Calculations on a surface Ta atom (bonded to 10 Ta, and to N of the adsorbate; 0.3 Å above the adsorbate-free surface's top heavy atom; one of 2 alike) beside reacted SiH(NMe2)3 (split into C6H18N3Si (on Ta) and H (on Ta)) on clean Ta(110) (coverage 0.81 per nm²) with r2SCAN on r2SCAN+rVV10 geometries (remark: other products may be lower) yield a Ta Bader charge (ground state) of 0.32 e and an atoms-in-molecules (AIM) charge on Ta with the core vacancy present and its charge counted of -0.40 e.

With RPBE//rev-vdW-DF2, we obtain for the reaction CHC(CF3)O* + O* → CC(CF3)O* + OH* on Ir(100) (remark: not checked against measurements) a reaction energy for separately adsorbed reactants and products of 0.09 eV.

With rev-vdW-DF2//r2SCAN+rVV10, we obtain for the reaction O(surface) + H2S(g) → S(surface) + H2O(g) on initially adsorbate-free anatase TiO2(001) with 3.1 O per nm² swapped for S (1.28 nm² cell) (remark: not checked against measurements; the starting surface has a lower form) a mean energy change of the reaction on going from 1.6 nm⁻² to this coverage of -0.30 eV.

Calculations on the recoil ejection of Cl from the surface of monolayer of MoS2, then modified (S replaced by Cl: 1.4 per nm²) (kick along the outward normal to the Cl atom, which has 3 Cl-Mo bonds to the surface and is outermost, 1.40 nm² cell at 0 K, one trajectory after a recoil of 3.066 eV) with r2SCAN molecular dynamics (remark: the fragment may still share charge with the slab where its flight was stopped) yield a potential energy change at 14.46 fs of 0.57 eV, a potential energy change at 27.32 fs of 1.00 eV, a potential energy change at 44.92 fs of 1.35 eV, a potential energy change at 65.51 fs of 1.80 eV, a potential energy change at 85.65 fs of 2.11 eV and a potential energy change at 115.37 fs of 2.23 eV.

Calculations on a V_O-Hf_La pair in A-La2O3 (charge -2, spin 3/2, on the O site with 4 La at a mean 2.39 Å, about C3v symmetry, nucleus: O with 5 La at 2.42 to 2.80 Å, 5.28 Å from the atom with the most spin, mean of 3 alike) with r2SCAN on HSE06 geometries (remark: the ground state is unsure) yield a ¹⁷O quadrupole coupling constant of 0.94 MHz and a N↑ − N↓ in the atom's Voronoi cell of -0.005 electrons.

Calculations on the oxidative addition of H2S to Rh(C2H4)2(acac) in the gas phase, giving RhH(C2H4)2(acac)(SH) (acac: acetylacetonate) with ωB97X-D3(BJ) yield an entropy change from separated reactants to the transition state on the singlet potential energy surface at 298 K and 1 bar of -140.2 J/(mol K) and a ΔZPE‡ (singlet, relative to separated reactants) of 0.4 kJ/mol.

With LAK on r2SCAN geometries, we obtain for a Ga atom (bonded to 4 O at 1.83 to 1.84 Å) in amorphous gallium zinc oxide with an atomic Ga:Zn ratio of 2:1 (defect-free, quenched sample 8) (remark: such values missed their lab check; a learned potential made the glass) a gallium-71 quadrupolar coupling C_Q of -5.3 MHz.

Calculations on an F atom (bonded to W; one of 4 alike) of intact adsorbed WF6 on clean amorphous Al2O3 surface (coverage 0.90 per nm²) with r2SCAN+rVV10 (remark: one small patch, and a learned potential made the glass; partly dissociated, with a bond stretched by over 18%; at best metastable, as a reacted form is lower) yield a F-W bond distance of 1.85 Å and a height relative to the topmost heavy atom of the surface before adsorption of 1.9 Å.

With LAK ΔSCF on r2SCAN geometries, we obtain for a Ga atom (neighbours O at 1.84, 1.85 and 1.86 Å; H at 1.62 Å; nearest metal Zn at 2.95 Å; 1.62 Å from the defect) at an O vacancy holding one H (charge +1; as H on metal; the missing O was bonded to 1 In, 1 Ga and 1 Zn; nearest metals Ga at 1.9 Å, Zn at 2.2 Å, Zn at 2.7 Å, In at 3.0 Å and Ga at 3.7 Å) in amorphous oxide with a metal composition of In:Ga:Zn = 2:1:2 (remark: not checked against measurements; a learned potential made the glass; without the cell's charged background, about 0.2 eV higher per unit of positive charge) a Ga 2p core-level binding energy shift relative to the Ga average in the defect-free film of 0.37 eV.

Calculations on Al on Si's site next to Ga on Si's site in α-quartz SiO2 (P3221) (in its lowest form at each charge) with hybrid DFT (HSE06) (remark: the supercell may bias an open shell's anisotropy; not checked against measurements) yield a lowest of the three principal elastic dipole components, charge -1, Fermi level pinned to the VBM (positive = lattice dilation) of 0.7 eV, a middle principal elastic dipole moment at charge -1, Fermi level at VBM (sign convention: positive expands the crystal) of 3.4 eV and a highest principal component of the elastic dipole tensor, P_max (charge state -1, Fermi level at the valence band maximum, positive for expansion of the host) of 7.3 eV.

Calculations on Rh_Si in 4H-SiC (P6_3mc, No. 186) (4H polytype, charge -1, spin 1, on the hexagonal site of Si, about Cs symmetry, nucleus: Si with 4 C at 1.85 to 1.89 Å, 3.08 Å from the atom with the most spin, mean of 2 alike) with hybrid DFT (HSE06) (remark: the ground state is unsure; the isotropic part lacks core polarization) yield a ²⁹Si HFC A_xx (principal value of smallest magnitude) of -7.89 MHz, a ²⁹Si hyperfine parameter A_2 (principal values ordered by magnitude) of -8.21 MHz and a ²⁹Si principal hyperfine coupling constant of largest magnitude of -9.39 MHz.

Calculations on a C atom (bonded to O and Co; one of 2 alike) of intact adsorbed CoCp(CO)2 on clean MgO(100) (coverage 0.71 per nm²) with HSE06 ΔSCF on r2SCAN+rVV10 geometries (remark: not checked against measurements; less sure, as electrons probably drifted into a level that the hole pulls down) yield a core-level C 1s binding-energy shift (relative to C bonded to O and Co in gaseous CoCp(CO)2) of -0.33 eV.

Calculations on Ni(dmap)2 adsorbed on Ni/Si-terminated NiSi(111) (dmap: 1-dimethylamino-2-propoxide) with r2SCAN+rVV10//rev-vdW-DF2 (remark: the same calculation in rev-vdW-DF2 missed its lab check; some starts fell apart, so it may be short-lived) yield an E_ad (negative = bound) of -5.07 eV and a formation energy E_f with respect to solid nickel and gaseous CH4, H2O, NH3 and H2 of 5.75 eV.

With DD-r2SCAN + one-dimensional multiphonon theory with HSE06 coupling, we obtain for As_Ga in CuAu-I ordered In0.5Ga0.5As (net spin 1 μB at charge +1 and 0 μB at charge 0) (remark: such values missed their lab check badly, and real capture can be far faster) a σ_n (direct multiphonon, 300 K, q = +1) of 1e-13 cm².

Calculations on the transition state for diffusion of H into the Mo/Si-terminated tetragonal MoSi2(110) surface (the most weakly bound atom of an adsorbed layer of 9.3 H atoms/nm² (5 per cell), with the others left on the surface, between its most stable site on the surface and that up to 2.15 Å deep) with rev-vdW-DF2 yield a lower frequency of the two H modes orthogonal to the reaction coordinate in a rigid host of 786 cm-1 and a higher frequency of the two H modes orthogonal to the reaction coordinate in a rigid host of 1870 cm-1.

Calculations on a V_P-C_P pair in indium phosphide (InP) (in its lowest form at each charge) with DFT (r2SCAN) yield a relaxation volume in charge state +2 with the Fermi level at the valence band maximum of 2.8 Å3, a defect relaxation volume in charge state +2 at E_F = E_CBM of 30.2 Å3, a min. slope of formation energy vs. (001) biaxial tensile strain across orientational variants of the defect, q = +2, E_F = VBM of -29 meV/%, a (dE_f/dε_∥)_max over orientations, (001) biaxial strain, tension positive, q = +2, E_F = E_VBM of -2 meV/%, a strain derivative of the defect formation energy for uniaxial stress along [110] (tensile strain positive), charge state +2, E_F at the VBM, minimum over defect orientations of -27 meV/% and a max. dE_f/dε over orientations (uniaxial stress ∥ [110], tensile ε > 0, q = +2, E_F = E_VBM) of -1 meV/%.

With hybrid DFT (HSE06), we obtain for an O_i-Bi_Ge pair in Ge (net spin 1 μB at charge 0 and 0 μB at charge -1) (remark: one charge is never the lowest (negative U); the pair isn't bound at some charges; such energies were too low in their lab check) an optical ionization energy (vertical) for electron detrapping from charge -1 of 0.67 eV, a photon energy of vertical emission on hole capture at charge -1, if radiative of 0.12 eV and an E_abs for hole photoemission to the valence band from q = 0 (vertical) of 0.76 eV.

With r2SCAN+rVV10, we obtain for Al- and Nb-codoped o-HfO2 (Pca2₁), Al at 6.25% and Nb at 6.25% of the cation sublattice ((001) film at 0% biaxial strain, one quasi-random Hf28Al2Nb2O64 cell, uniform polarization reversal with oxygen crossing the cation planes, through Pbcm) (remark: this method missed its lab check; real films switch at far lower fields) a forward intrinsic coercive field (maximum-slope estimate from the switching path) of 16.1 MV/cm and an E_c,int from the path's maximum slope, backward direction of 16.1 MV/cm.

Calculations on a Mg_C-Al_C pair in C (Fd-3m, No. 227) (charge -1, atom: C with 3 C at 1.51 to 1.52 Å and 1 Al at 1.87 Å, 1.9 Å from the defect) with PBEsol ΔSCF on r2SCAN geometries (remark: such values missed their lab check; one k-point can split like atoms by about 0.3 eV) yield a C 1s XPS chemical shift relative to the defect-free host of -3.13 eV.

With PBE0-D3(BJ)/SMD//B3LYP-D4, we obtain for the aqueous cleavage of the Ga-O bond of Ga(OH)F(H2O)-OGa(OH)2(H2O) (a cluster model of Ga2O3) by H2O2 (keeping its O-O bond) (3 further explicit waters, etchant at 1 mol/L, a path on which the metal first binds the new group) (remark: this method missed its lab check; includes the metal's uptake of water; the metal may hold too few waters; forms with a further bridge, which can be much lower, were left out) a free energy of the pre-reaction complex with respect to the isolated reactants at 25 °C of -9.1 kJ/mol, a ΔG of TS1 for Ga-O bond formation at 25 °C with respect to the separate reactants of 14.9 kJ/mol, a Gibbs free energy of the first intermediate (bond intact, new non-water ligand on the metal) relative to the separated reactants at 25 °C of 3.7 kJ/mol, a G(TS2, 2 H transfers) − G(separated reactants) at 25 °C of 14.5 kJ/mol, a Gibbs free energy of the second intermediate (bond intact, new non-water ligand on the metal) relative to the separated reactants at 25 °C of -2.2 kJ/mol and a free energy of the third transition state (Ga-O bond breaking with hydrogen transfer) with respect to the isolated reactants at 25 °C of 25.4 kJ/mol.

With rev-vdW-DF2, we obtain for an ordered monolayer of the carboxylic acid C12H22O2 (R-COOH → RCOO* + ½ H2, R = undec-10-enyl) on clean Ru(0001) (4.54 molecules per nm², 2 per cell) a number of gauche defects in the chains of 0 per cell, an avg. no. of bonds to substrate of 2 per molecule and an average distance from the adsorbate's O to the surface Ru atoms it is bonded to of 2.10 Å.

With r2SCAN+rVV10, we obtain for one HF molecule in amorphous SiOₓ with x = 1.5 (modelled as Si44O66) (remark: not checked against measurements; the glass is a bond-switching model) an incorporation energy at the lowest-energy site (relative to the isolated gas species, negative if bound, median of 5 supercells) of -0.59 eV and a ΔE_sol with ZPE (most stable site, relative to the free gas, < 0 if bound, median of 5 cells) of -0.52 eV.

Calculations on interstitial O atom in the vicinity of the a-Al2O3/a-InGaZn4O7 interface (0.3 Å into the amorphous Al2O3 from interface 2, bonded to 3 Al at charge 0, bonded to 3 Al at charge -2) with HISS (remark: one site in one model; the defect moves or rebonds away from this site; not converged with the cell's size; the same calculation in HSE06 missed its lab check) yield an effective Hubbard correlation energy U of the defect at charge -1 of -0.59 eV.

Calculations on an O atom (bonded to 2 In, 1 Ga and 1 Zn; 3.01 Å from the defect) at an O vacancy holding one H (charge +1; as H on metal; the missing O was bonded to 2 In and 1 Ga; nearest metals Ga at 2.0 Å, In at 2.3 Å, In at 2.7 Å, Zn at 3.7 Å and Ga at 3.8 Å) in amorphous oxide with a metal composition of In:Ga:Zn = 10:1:1 with DFT (r2SCAN) (remark: not checked against measurements; a learned potential made the glass; without the cell's charged background, about 0.2 eV higher per unit of positive charge; with the core hole its sign may differ) yield an initial-state ΔBE(O 1s) vs. the O mean in the defect-free film of 1.09 eV and an initial-state chemical shift of the O 1s XPS binding energy from the same atom's defect-free value of 0.10 eV.

Calculations on Be on Al's site next to Ca on Al's site in wurtzite AlN (P63mc) (charge -1, spin 1/2, about C1 symmetry, nucleus: Al with 4 N at 1.88 to 1.90 Å, 4.35 Å from the atom with the most spin) with r2SCAN on HSE06 geometries yield a ²⁷Al nuclear quadrupole coupling constant (NQCC) of 1.84 MHz and a N↑ − N↓ in the atom's Voronoi cell of 0.011 electrons.

With PBE0-D3(BJ) on a saddle from the learned potential OrbMol-v2, we obtain for the gas-phase reaction Hf(CH3O)3Cp + Si(OH)3(Si(OH)3) → Hf(Si(OH)3)(CH3O)2Cp + Si(OH)3(OCH3) (second reactant: a molecular model of an oxygen vacancy, which is an Si-Si bond; surface modeled: silica) (remark: not checked against measurements; DFT didn't confirm this saddle) a ΔE_el(separated reactants → TS) for step 2 of 2 on the singlet potential energy surface of -1.3 kJ/mol.

With DFT (PBEsol), we obtain for a Bi adatom on Rh(111) a d(ad–Rh), shortest, most stable site of 2.65 Å, an elevation above the unadsorbed surface's outermost atom at the energetically lowest site of 2.17 Å, a net atomic charge from Bader analysis at the most stable site of 0.48 e, an unsigned Hirshfeld spin moment of the adatom in its ground-state adsorption site of 0.00 μ_B and a relative energy of the hcp site with respect to the fcc site of 0.002 eV.

Calculations on an In atom (bonded to 6 O; 3.62 Å from the defect) (the lower in coupling of 2 such) at interstitial H (charge -1; as H on metal; nearest metals Ga at 1.7 Å, In at 1.9 Å, In at 2.3 Å, Zn at 3.2 Å and Ga at 3.5 Å) in amorphous In-Ga-Zn oxide (In:Ga:Zn = 3:1:2) with DFT (r2SCAN) (remark: such values missed their lab check, which had only other elements; a learned potential made the glass; usually not the lowest form at this charge) yield a nuclear quadrupole interaction constant C_Q(¹¹⁵In) of -286 MHz and a quadrupolar asymmetry of 0.24.

Calculations on an In atom (with a share of the trapped electrons; neighbours O at 2.14, 2.16, 2.21 and 2.62 Å; nearest metal Zn at 2.65 Å; 3.39 Å from the defect) at interstitial H (charge -1; as a hydroxyl; nearest metals Zn at 2.4 Å, Zn at 2.6 Å, In at 2.7 Å, In at 2.8 Å and In at 2.8 Å) in amorphous indium zinc oxide with an atomic In:Zn ratio of 2:1 with HSE06 on r2SCAN geometries (remark: such values missed their lab check, which had only other elements; a learned potential made the glass; it may ionize in a larger cell; metals trap two of the electrons, and in HSE06 such forms are almost never as stable as charge +1) yield a nuclear quadrupole interaction constant C_Q(¹¹⁵In) of -346 MHz and a quadrupolar asymmetry of 0.66.

With HSE06 ΔSCF on r2SCAN geometries, we obtain for an In atom (with a share of the trapped electrons; neighbours O at 2.14, 2.24, 2.25 and 2.29 Å; nearest metal Ga at 2.77 Å; 2.11 Å from the defect) at an O vacancy holding one H (charge -1; as H on metal; the missing O was bonded to 1 In, 1 Ga and 2 Zn; nearest metals Ga at 1.7 Å, Zn at 1.9 Å, In at 2.1 Å, Zn at 2.2 Å and Zn at 3.4 Å) in amorphous InGaZnO4 quenched at 270 K/ps (remark: not checked against measurements; a learned potential made the glass; metals trap two of the electrons, and in HSE06 such forms are almost never as stable as charge +1; without the cell's charged background, about 0.2 eV higher per unit of positive charge) an In 3d core-level binding energy shift relative to the In average in the defect-free film of -0.14 eV.

With optB88-vdW//rev-vdW-DF2, we obtain for H2 adsorbed on Ru/Si-terminated CsCl-type RuSi(110) precovered with 14.4 Si per nm² (0.97 nm² cell) (remark: the same calculation in rev-vdW-DF2 missed its lab check on clean surfaces) an E_ad (negative = bound) of -0.07 eV.

With PBEsol on HSE06 geometries, we obtain for a V_O-Ti_Zr pair in m-ZrO2 (charge -1, spin 1/2, on the O site with 3 Zr at a mean 2.09 Å, about C1 symmetry, nucleus: Zr with 6 O at 2.04 to 2.29 Å, 3.85 Å from the atom with the most spin) (remark: hardly checked against measurements for such a metal; the isotropic part is numerically unsure by about 3 MHz; the isotropic part lacks core polarization) a ⁹¹Zr isotropic hyperfine coupling constant of 21.3 MHz.